Simulation summary

compound  symmetry  case  method  on-site force constant of Si (softest direction) [eV/Å²]  on-site force constant of Si (intermediate direction) [eV/Å²]  on-site force constant of Si (stiffest direction) [eV/Å²]
wurtzite InN  P63mc  Si on In's site, charge +1  r2SCAN  23.9  23.9  24.1